GGA-PBEsol predicts that In substituting for Pd (site 1 of 3) in Ca2Pd4ZnGe3 in P-4m2 (1 in 16) has a substitution energy of 1.04 eV.
optB88-vdW predicts that arsenic substituting for nitrogen in fluorite-type uranium dinitride (on 1 of 32 sublattice sites) has a substitution energy of 4.78 eV.
r2SCAN+rVV10+SOC gives arsenic substituting for selenium (site 2 of 4) in trigonal TaWSe<sub>2</sub>Te<sub>2</sub> in P3m1, No. 156 (on 1 of 12 sublattice sites) (remark: doubtful: it includes the strain energy of another functional's geometry) a substitution energy of 1.70 eV.
HSE gives ruthenium on a lattice site in alpha-tin in Fd-3m, No. 227 (on 1 of 32 sublattice sites) (remark: doubtful: it includes the strain energy of another functional's geometry) a substitution energy of 1.94 eV.
rVV10 predicts that Sn substituting for As in Ga4P2AsSb in Pm (1 in 4) (remark: doubtful: it includes the strain energy of another functional's geometry) has a substitution energy of 1.12 eV.
r²SCAN gives nickel substituting for iron in tetragonal FeMnAl<sub>2</sub> in P4/mmm, No. 123 (on 1 of 8 sublattice sites) (remark: doubtful: the cells may be in different spin or electronic states, so their differences needn't come from the stated change) a substitution energy of -1.62 eV.
GGA-PBEsol predicts that Mn substituting for Cu in CaCuSn in P4/nmm (1 in 8) has a substitution energy of 0.65 eV.
OFR2 gives lithium substituting for magnesium in tetragonal BaMg<sub>2</sub>Si<sub>2</sub> in I4/mmm, No. 139 (on 1 of 10 sublattice sites) (remark: doubtful: it includes the strain energy of another functional's geometry) a substitution energy of -0.10 eV.
r2SCAN+rVV10 predicts that titanium substituting for vanadium (site 6 of 6) in trigonal MgV<sub>2</sub>O<sub>4</sub> in P3m1, No. 156 (on 1 of 12 sublattice sites) has a substitution energy of -1.69 eV.
HSE gives copper substituting for nickel (9-fold site) in monoclinic Hf<sub>2</sub>TiPt<sub>2</sub>Ni<sub>2</sub>As<sub>4</sub> in Pm, No. 6 (on 1 of 6 sublattice sites) a substitution energy of 0.99 eV.
rVV10 predicts that aluminum substituting for germanium in tetragonal SnGe<sub>4</sub>SiN<sub>8</sub> in I-4, No. 82 (on 1 of 8 sublattice sites) (remark: doubtful: it includes the strain energy of another functional's geometry) has a substitution energy of -2.01 eV.
MACE-MPA-0 (machine-learned potential) predicts that W substituting for Ti (site 1 of 4) in Ti8CN4 in P-4m2 (1 in 16) has a substitution energy of 1.59 eV.